Calculated properties

Task: estimate the RPBE ΔSCF on r2SCAN+rVV10 geometries result for a C atom (bonded to 3 H and C; one of 2 alike) of intact adsorbed AlMe2(OiPr) on Mo(110), with half a layer of O in threefold hollows (2×1) (coverage 0.89 per nm²) (remark: not checked against measurements; at best metastable, as a reacted form is lower).
Answer: core-level C 1s binding-energy shift (relative to C bonded to 3 H and C in gaseous AlMe2(OiPr), after adding the adsorbate-free surface's work function) -0.82 eV

Q: What does PBEsol ΔSCF on HSE06 geometries give for a C atom (bonded to 1 C at 1.57 Å and 3 Si at 1.94 to 1.95 Å; 1.7 Å from the defect's centre; 3.2 Å into the 4H-SiC from the interface at the C face (000-1) of 4H-SiC) at a Si vacancy (charge +1; spin moment 1 μB; 3.9 Å into the 4H-SiC from the interface at the C face (000-1) of 4H-SiC) in a stack of SiO2 on the {0001} faces of 4H-SiC (structural model 4) (remark: atoms' shifts narrowly missed their lab check; one small model of the interface; the mean of any spin-split line; atoms move off their sites)?
A: The shift in the carbon 1s core-electron binding energy from its mean inside the pristine 4H-SiC is 1.16 eV.

Q: What does PBEsol ΔSCF on r2SCAN+rVV10 geometries give for a C atom (in C6H18N3Sn; bonded to 3 H and N; C-N 1.47 Å) of reacted Sn(NMe2)4 (split into C6H18N3Sn (on Al and Ru) and C2H6N (on Al and Ru)) on clean RuAl(110) slab (coverage 1.00 per nm²) (remark: not checked against measurements; other products may be lower)?
A: The C 1s binding energy shift with respect to C bound to 3 H and one N in gas-phase TDMASn after adding the work function of the adsorbate-free surface is -1.01 eV.

Q: What does HSE06 ΔSCF on r2SCAN+rVV10 geometries give for a C atom (in a molecule with no bond to the surface; bonded to 3 H and C; one of 3 alike) of intact adsorbed (2,4-dimethylpentadienyl)(ethylcyclopentadienyl)ruthenium on α-cristobalite SiO2(101) surface with 4.9 single silanol groups per nm² (coverage 0.61 per nm²) (remark: not checked against measurements)?
A: The core-level C 1s binding-energy shift (relative to C bonded to 3 H and C in gaseous Ru(EtCp)(dmpd), 1.50 Å from its heavy neighbour) is -0.05 eV.